VTe4, Mn substituting for V in a sheet, 1 in 4 | DFT (PBEsol) (remark: doubtful: the moment doesn't fit the electron count, so bands are partly filled on this k-mesh) | net spin magnetic moment per cell 2.424 μ_B | maximum site-projected spin moment 1.101 μ_B
ordered Ta0.8Nb0.2Mo(110) (#123), thickness t = 6.8 Å | DFT (PBEsol) | surface energy γ 3.07 J m⁻²
TaTiGe (#139), Nb replacing Ta, 1 of 10 replaced | DFT-LDA (remark: doubtful: it includes the strain energy of another functional's geometry) | substitution energy -0.18 eV
In8Co (#157), neutral In vacancy (next to 1 Co and 8 In), In-rich case, periodic cell with 27 atoms | hybrid DFT (HSE06) (remark: doubtful: it includes the strain energy of another functional's geometry) | E_form 0.67 eV